Computed values

Calculations on GaTlOS (No. 29) with r²SCAN+rVV10 yield a formation enthalpy of -1.22 eV atom⁻¹.

With r2SCAN, we obtain for intermetallic FeNi (No. 227) a formation enthalpy of -0.01 eV atom⁻¹.

Calculations on the rubidium gallium aluminum selenide Rb₂GaAlSe₄ (No. 70) with r²SCAN+rVV10 yield a formation enthalpy of -1.21 eV atom⁻¹.

With r²SCAN+rVV10, we obtain for the cesium ytterbium bismuth phosphide Cs₂Yb₂BiP (No. 99) a formation enthalpy of -0.90 eV atom⁻¹.

Calculations on intermetallic Mn₂VSn (No. 225) with r2SCAN yield a formation enthalpy of -0.18 eV atom⁻¹.

Calculations on the rubidium thorium chloride Rb₂ThCl₈ (No. 12) with r²SCAN+rVV10 yield a formation enthalpy of -2.04 eV atom⁻¹.

Calculations on Ni6Ir2Ga (P-1) with r2SCAN yield a formation enthalpy of -0.07 eV atom⁻¹.

Calculations on RaPdI₄O₁₂ (No. 1) with r2SCAN yield a formation enthalpy of -0.71 eV atom⁻¹.

Calculations on the ruthenium arsenide RuAs₄ (No. 14) with r2SCAN yield a formation enthalpy of -0.21 eV atom⁻¹.

With r2SCAN, we obtain for Zr₂CAs (No. 194) a formation enthalpy of -1.14 eV atom⁻¹.

Calculations on intermetallic ScMgZrAl (No. 216) with r2SCAN yield a formation enthalpy of -0.24 eV atom⁻¹.

Calculations on BaTi2F10 (C2/c) with r2SCAN yield a formation enthalpy of -3.81 eV atom⁻¹.